## monoclinic Rb2TcBr2I4(001) surface in C2/m, 12.6 Å thick layer
DFT-PBEsol results
surface energy γ: 0.07 J/m²

## rhombohedral ordered InP0.75Sb0.25(11-20) surface in R3m, 10.7 Å thick layer
DFT-PBEsol results
surface energy γ: 0.53 J/m²

## Hf2TaNi in P4/mmm, (110) surface, 6.6 Å film
r²SCAN+rVV10 results
surface energy γ: 2.25 J/m²

## monoclinic LiAg3Ru2O6(010) surface in C2/m, 4.4 Å thick layer
DFT (LDA) results
remark: doubtful: it includes the strain energy of another functional's geometry
surface energy γ: 1.80 J/m²

## tetragonal U2RhC2(001) surface in I4/mmm, 12.3 Å thick layer
PBEsol+SOC results
surface energy γ: 2.30 J/m²

## monoclinic BaAuO2(110) surface in C2/m, 8.8 Å thick layer
SevenNet-0 (machine-learned potential) results
surface energy γ: 0.81 J/m²

## orthorhombic CoNi3Cu2(100) surface in Pmn21, 4.9 Å thick layer
HSE03 results
remark: doubtful: it includes the strain energy of another functional's geometry
surface energy γ: 1.73 J/m²

## monoclinic Ti4C2O(001) surface in C2/m, 9.2 Å thick layer
DFT (r2SCAN) results
surface energy γ: 2.32 J/m²

## monoclinic Pb2CdSeTe2(110) surface in C2/m, 12.5 Å thick layer
DFT (r2SCAN) results
surface energy γ: 0.20 J/m²

## monoclinic In2MnZr2Se6(010) surface in C2/m, 11.3 Å thick layer
SevenNet-0 (machine-learned potential) results
surface energy γ: 0.54 J/m²

## HfVGe in P4/nmm, (001) surface, 7.2 Å film
MS0 results
remark: doubtful: it includes the strain energy of another functional's geometry
surface energy γ: 2.37 J/m²

## hexagonal Y3PtIn3Sn2(10-10) surface in P-62m, 6.5 Å thick layer
DFT-PBEsol results
surface energy γ: 0.88 J/m²